{"compound": "fluorinated monoclinic HfO2(-111), with 18.3 F per nm²", "system": "ligand transfer F* + In(CH3)3 → CH3* + InF(CH3)2, which hands CH3 to a top Hf atom (originally bonded to 5 F and 3 O), 1.31 nm² cell", "method": "transition-state theory on r2SCAN+rVV10", "remark": "this method missed its lab check on barriers; a barrierless path may exist; a lower path may exist; the products lie above the transition state; the starting site has a lower form; the surface is metastable, as it has a lower form", "log10 of the rate of crossing the barrier in s⁻¹ (from the gas at 1 Torr, per free site, 150 °C)": 0.4, "log10 of the rate of crossing the barrier in s⁻¹ (from the gas at 1 Torr, per free site, 250 °C)": 0.2, "log10 of the rate of crossing the barrier in s⁻¹ (from the gas at 1 Torr, per free site, 350 °C)": 0.1, "log10 of the rate constant of crossing the barrier in s⁻¹ (from the adsorbed state, 150 °C)": 5.3, "log10 of the rate constant of crossing the barrier in s⁻¹ (from the adsorbed state, 250 °C)": 6.4, "log10 of the rate constant of crossing the barrier in s⁻¹ (from the adsorbed state, 350 °C)": 7.2}
{"compound": "MoO₂Cl₂ adsorbate on the clean (111) surface of iridium", "system": "coverage 0.98 per nm², reacted: split into MoO2Cl (on Ir) and Cl (on Ir), 1 Mo-Cl bond opened", "method": "r2SCAN+rVV10", "remark": "this method missed its lab check; other products may be lower", "reactive adsorption energy from the gas (negative if exothermic) [eV]": -2.65}
{"compound": "m-zirconium dioxide", "system": "interstitial Pt", "method": "DD-RSH-CAM", "remark": "a lower state may be missing; spin-orbit coupling matters here, and is left out; less sure for a partly filled d or f shell; this method missed its lab check", "transition level above valence band (+2/0) [eV]": 4.17, "transition level below conduction band (+2/0) [eV]": 2.11}
{"compound": "diamond cubic Si", "space_group": "Fd-3m", "system": "S on Si's site next to a vacancy of Si, net spin 0 μB at charge 0 and 1 μB at charge -1", "method": "HSE06", "remark": "the spin is unsure; such energies were too low in their lab check", "vertical photoionization energy (electron release from charge -1) [eV]": 0.31, "vertical emission energy if radiative (hole capture at charge -1) [eV]": 0.83}
{"compound": "amorphous InGaZnO_x (In/Ga/Zn molar ratio 3/2/1)", "system": "In atom (neighbours O at 2.06, 2.08, 2.18 and 2.36 Å; H at 1.73 Å; nearest metal Zn at 2.93 Å; 1.73 Å from the defect) at an O vacancy holding two H (charge 0; as two H on metals; the missing O was bonded to 2 In and 1 Zn; nearest metals In at 2.0 Å, Zn at 2.3 Å, In at 2.4 Å, Ga at 2.8 Å and Ga at 3.4 Å)", "method": "LAK on r2SCAN geometries", "remark": "such values missed their lab check, which had only other elements; a learned potential made the glass", "quadrupole coupling C_Q of ¹¹⁵In [MHz]": -438, "field-gradient asymmetry η": 0.64}
{"compound": "Si2ON2", "space_group": "Cmc21", "system": "interstitial Cl, with the pure elements as reservoirs", "method": "rev-vdW-DF2 with HSE06 band edges", "remark": "a lower state may be missing; not checked against measurements", "formation energy with Fermi level in mid gap [eV]": 1.11, "most stable charge with Fermi level in mid gap [e]": -1}
{"compound": "loss of one N atom from adsorbed HCN to the surface, forming CH* and N*, on Si-terminated NbSi₂(101̄2)", "method": "harmonic transition-state theory on rev-vdW-DF2", "remark": "this method missed its lab check on barriers; the surface itself rearranges; the barrier may be far too high, as the path may not begin at the reactant's lowest pose", "log10 of the backward rate constant in s⁻¹ (300 °C, per site at unit coverages)": -1.1}
{"compound": "beta-silicon nitride", "system": "interstitial O, lowest-energy configuration for each charge state", "method": "DD-r2SCAN", "remark": "not checked against measurements", "relaxation volume (charge +1, Fermi level at the valence band top) [Å³]": 10.3, "relaxation volume (charge +1, Fermi level at the conduction band bottom) [Å³]": 12.6}
{"compound": "the Mo vacancy on bcc Mo(211)", "system": "ideal cut", "method": "PBEsol", "remark": "the same calculation in r2SCAN missed its lab check on pure metals' adatoms", "migration barrier (along [-111]) [eV]": 0.97, "activation energy of diffusion, formation plus migration (along [-111]) [eV]": 1.84, "migration barrier (across [-111]) [eV]": 1.87, "activation energy of diffusion, formation plus migration (across [-111]) [eV]": 2.75}
{"compound": "free-standing TiO₂(001) thin film (rutile, P42/mnm, 10 cation layers)", "system": "2×2 supercell, 2 NH₃ adsorbed on each surface per 84 Å² cell", "method": "one-shot HSE06 on r2SCAN+rVV10 orbitals and geometries", "remark": "not checked against measurements; sensitive to the arrangement of H; one-shot gaps come out too wide in this compound; the k-mesh can miss a band edge", "electron affinity (mean of both faces) [eV]": 2.25, "theoretical band gap (counting any surface states) [eV]": 4.03}
{"compound": "Si0.5Ge0.5(100)-(2×1), with one Cl on each dimer atom", "system": "reaction B2H6 → B2H5* + H*, 1.22 nm² cell, gas at 10 Pa", "method": "transition-state theory on r2SCAN+rVV10", "remark": "this method missed its lab check on sticking probabilities; a lower path may exist; one random arrangement of the alloy; with estimated vibrations", "log10 of the prefactor of the reaction from the adsorbed state in s⁻¹ (250 °C)": 11.0, "log10 of the rate constant of the reaction from the adsorbed state in s⁻¹ (250 °C)": -7.3}
{"compound": "interstitial H in amorphous InGaZnO4 of low density (5.53 g/cm³)", "system": "charge +1, as a hydroxyl whose O is bonded to In at 2.15 Å, In at 2.19 Å, In at 2.48 Å, with the next O 2.5 Å from H", "method": "r²SCAN", "remark": "a learned potential made the glass; this method's wavenumbers just missed their lab check", "harmonic O-H stretch wavenumber [cm-1]": 3772, "O-H bond length [Å]": 0.964, "Bader charge of H [e]": 0.57}
{"compound": "bixbyite indium(III) oxide", "system": "Cd substituting for In, lowest-energy configuration for each charge state", "method": "HSE06", "remark": "not checked against measurements", "change in formation energy at a hydrostatic volume change of -1.5% (charge -1, Fermi level at the valence band top) [meV]": 69, "change in formation energy at a hydrostatic volume change of +1.5% (charge -1, Fermi level at the valence band top) [meV]": -70, "change in formation energy at -2% biaxial strain in the (001) plane in the most favourable orientation (charge -1, Fermi level at the valence band top) [meV]": 34, "change in formation energy at +2% biaxial strain in the (001) plane in the most favourable orientation (charge -1, Fermi level at the valence band top) [meV]": -141, "change in formation energy at -1% strain under uniaxial stress along [110] in the most favourable orientation (charge -1, Fermi level at the valence band top) [meV]": 0, "change in formation energy at +1% strain under uniaxial stress along [110] in the most favourable orientation (charge -1, Fermi level at the valence band top) [meV]": -26}
{"compound": "GaN(0001), with H on three in four of the top Ga atoms", "system": "band of the Ga-H stretch of GaH bonded to three N (9 modes per cell), cell area 1.0 nm²", "method": "r2SCAN+rVV10", "remark": "the slab has an unscreened polarization field", "harmonic wavenumber (intensity-weighted mean) [cm-1]": 2015, "anharmonic wavenumber (Morse estimate) [cm-1]": 1946, "harmonic wavenumber with D in place of H [cm-1]": 1435}
{"compound": "splitting of Ge(SiH₃)(OH)₂-SiH₃ (model cluster for SiGe) at its Ge–Si bond by aqueous HF with two etchant molecules taking part", "system": "3 extra explicit H2O, [preassociated etchant] = 1 M, direct route, no adduct", "method": "ωB97M-V/SMD//B3LYP-D4", "remark": "this method missed its lab check; in ωB97M-V/SMD it lies below a neighboring minimum, so is no barrier from that side", "Gibbs energy of the second transition state relative to the separated reactants (2 H transfers, 25 °C) [kJ/mol]": 143.7}
{"compound": "tetragonal perovskite BTO", "system": "Mg substituting for Ti, Δμ_i = 0 for all elements, relative to the elemental phases", "method": "rev-vdW-DF2 with HSE06 band edges", "remark": "the perfect host is probably unstable at 0 K; not checked against measurements", "formation energy with Fermi level in mid gap [eV]": 3.51, "most stable charge with Fermi level in mid gap [e]": -2}
{"compound": "(101) surface of α-cristobalite SiO₂ with 4.9 single Si-OH groups per nm²", "system": "reaction aniline → NHPh* + H* (by N-H scission, opening one of the surface's Si-O bonds), supercell area 1.63 nm², p_gas = 10 Pa", "method": "transition-state theory on ωB97M-V//r2SCAN+rVV10", "remark": "r2SCAN+rVV10 missed its lab check on sticking probabilities; with estimated vibrations", "log10 of the rate constant of the reaction from the adsorbed state in s⁻¹ (250 °C)": -7.8}
{"compound": "the gas-phase dissociative ionization e⁻ + Ti(SMe)4 → Ti(SMe)3⁺ + SMe + 2 e⁻", "method": "PBE0-D3(BJ)//ωB97X-D3(BJ)", "remark": "not checked against measurements", "thermochemical threshold energy at 0 K [eV]": 9.87}
{"compound": "layer of adsorbed OH on the Al-terminated γ-TiAl(110) slab", "system": "surface cell area 1.37 nm²", "method": "rev-vdW-DF2", "remark": "not checked against measurements", "mean formation energy per adsorbate (0.7 per nm², against H2O(g) and H2(g)) [eV]": -1.27, "mean formation energy per adsorbate (2.2 per nm², against H2O(g) and H2(g)) [eV]": -1.45, "mean formation energy per adsorbate (8.8 per nm², against H2O(g) and H2(g)) [eV]": -1.48, "mean formation energy per adsorbate (11.0 per nm², against H2O(g) and H2(g)) [eV]": -1.48, "mean formation energy per adsorbate (13.1 per nm², against H2O(g) and H2(g)) [eV]": -1.46}
{"compound": "amorphous InGaZnO_x (In/Ga/Zn molar ratio 2/1/2)", "system": "O atom (bonded to 4 In at 2.20 to 2.36 Å), quenched, defect-free, sample ID 3", "method": "LAK on r2SCAN geometries", "remark": "such values missed their lab check; a learned potential made the glass", "quadrupole coupling C_Q of ¹⁷O [MHz]": -2.28}
{"compound": "Pt(111) with 0.9 F/nm² on the terrace", "system": "etch step *PtF + *F → PtF2(g) (the Pt is an adatom, and takes F from the terrace), 1.07 nm² surface cell", "method": "r2SCAN+rVV10", "remark": "its electronic state is in doubt; the open-shell product is less sure", "zero-point correction to the reaction energy (to the separated products) [eV]": 0.00}
{"compound": "aqueous cleavage of the Si-O bond of Si(C3H7)(OH)2-OSiH3 (a cluster model of a low-k film or a silane's monolayer) by HF2⁻", "system": "3 additional explicit water molecules, 1 M etchant, associative mechanism", "method": "ωB97M-V/SMD//B3LYP-D4", "remark": "this method missed its lab check; a lower path may exist", "gas-phase electronic part of the Gibbs energy barrier at 25 °C [kJ/mol]": -109.5, "continuum solvation part of the Gibbs energy barrier at 25 °C [kJ/mol]": 94.2, "zero-point part of the Gibbs energy barrier at 25 °C [kJ/mol]": 16.9, "thermal enthalpy part of the Gibbs energy barrier at 25 °C [kJ/mol]": -4.7, "entropic (-TΔS) part of the Gibbs energy barrier at 25 °C [kJ/mol]": 65.2}
{"compound": "gaseous CoCp", "system": "name: (cyclopentadienyl)cobalt", "method": "B2GP-PLYP-D3(BJ)//ωB97X-D3(BJ)", "remark": "not checked against measurements", "vertical electron affinity [eV]": 0.76}
{"compound": "the aqueous cleavage of the Si-N bond of Si(NH2)F2-NH2 (a cluster model of silicon nitride) by HF", "system": "3 further explicit waters, etchant at 1 mol/L, associative path", "method": "ωB97M-V/SMD//B3LYP-D4", "remark": "this method missed its lab check", "electronic energy of the third intermediate relative to the separated reactants (adduct) [kJ/mol]": -129.0, "electronic energy of the fourth transition state relative to the separated reactants (Si-F forms) [kJ/mol]": -100.2, "electronic energy of the fourth intermediate relative to the separated reactants (adduct) [kJ/mol]": -186.3, "electronic energy of the fifth transition state relative to the separated reactants (Si-N breaks) [kJ/mol]": -122.9, "electronic energy of the product complex relative to the separated reactants [kJ/mol]": -147.7}